{"compound": "oxygen-deficient Al-doped rutile TiO₂ (4 Ti-site Al and 2 O vacancies in 16 f.u.)", "system": "lowest arrangement found, stress-free, space group C2/m, the ideal rutile cell's axes a ≤ b, single domain at 0 K and fixed strain", "method": "r²SCAN+rVV10 with PBEsol's Born charges and ε∞", "remark": "this method missed its lab check; undoped rutile TiO2 comes out much too soft", "smallest principal value of the zero-frequency dielectric tensor": 17.6, "second-largest principal static dielectric constant": 24.4, "highest principal value of the static permittivity tensor": 45.7}
{"compound": "rutile polymorph of TiO₂", "system": "(110) film at +1% biaxial strain, space group Imma, the ideal rutile cell's axes a ≤ b, single domain at 0 K and fixed strain", "method": "DFT (PBEsol)", "remark": "the same calculation in r2SCAN+rVV10 missed its lab check; undoped rutile TiO2 comes out much too soft", "smallest principal value of the zero-frequency dielectric tensor": 195, "second-largest principal static dielectric constant": 224, "highest principal value of the static permittivity tensor": 1830}
{"compound": "anatase TiO2 with 4 Al for Ti and 2 O vacancies in 8 formula units", "system": "lowest arrangement found, stress-free, space group P1, the ideal anatase cell's axes a ≤ b, single domain at 0 K and fixed strain", "method": "r²SCAN+rVV10 with PBEsol's Born charges and ε∞", "remark": "this method missed its lab check; the anatase cell is probably only metastable; the anatase cell is partly reconstructed", "smallest principal value of the zero-frequency dielectric tensor": 10.7, "second-largest principal static dielectric constant": 15.9, "highest principal value of the static permittivity tensor": 22.0}
{"compound": "anatase TiO2 with 1 Y for Ti and 1 V for Ti in 8 formula units", "system": "lowest arrangement found, stress-free, space group Cm, the ideal anatase cell's axes a ≤ b, single domain at 0 K and fixed strain", "method": "r²SCAN+rVV10 with PBEsol's Born charges and ε∞", "remark": "this method missed its lab check; a very soft mode makes the permittivity uncertain along one axis; functionals disagree over twofold along one direction; functionals give different space groups; the cell is polar, so this may be a frozen ferroelectric's response", "smallest principal value of the zero-frequency dielectric tensor": 20.9, "second-largest principal static dielectric constant": 52.8, "highest principal value of the static permittivity tensor": 263}
{"compound": "(101)-oriented TiO₂/SiO₂ superlattice in the rutile structure", "system": "1 and 1 cation planes in turn, stress-free, space group P21, the ideal rutile cell's axes, single domain at 0 K and fixed strain", "method": "DFT-LDA", "remark": "the same calculation in r2SCAN+rVV10 missed its lab check; the cell is polar, so this may be a frozen ferroelectric's response; undoped rutile TiO2 comes out much too soft", "smallest principal value of the zero-frequency dielectric tensor": 28.1, "second-largest principal static dielectric constant": 62.9, "highest principal value of the static permittivity tensor": 65.5}
{"compound": "rutile TiO2 with 1 Si for Ti in 8 formula units", "system": "(110) film at -2% biaxial strain, space group C2/m, the ideal rutile cell's axes a ≤ b, single domain at 0 K and fixed strain", "method": "DFT-LDA", "remark": "the same calculation in r2SCAN+rVV10 missed its lab check; for one orientation of the dopants; undoped rutile TiO2 comes out much too soft", "smallest principal value of the zero-frequency dielectric tensor": 39.2, "second-largest principal static dielectric constant": 56.0, "highest principal value of the static permittivity tensor": 59.4}
{"compound": "rutile TiO₂ with 4 Ti replaced by Si in a supercell of 8 formula units", "system": "single SQS, relaxed to zero stress, space group Cm, ideal rutile axes a ≤ b, single domain, 0 K, constant strain", "method": "DFT-LDA", "remark": "the same calculation in r2SCAN+rVV10 missed its lab check; the cell is polar, so this may be a frozen ferroelectric's response; undoped rutile TiO2 comes out much too soft", "smallest principal value of the zero-frequency dielectric tensor": 28.0, "second-largest principal static dielectric constant": 31.2, "highest principal value of the static permittivity tensor": 35.9}
{"compound": "perovskite polymorph of DyAlO₃", "system": "stress-free Pnma structure, pseudocubic axes a ≤ b ≤ c, single domain, 0 K, constant strain", "method": "DFT (PBEsol)", "smallest principal value of the zero-frequency dielectric tensor": 16.0, "second-largest principal static dielectric constant": 16.3, "highest principal value of the static permittivity tensor": 17.8}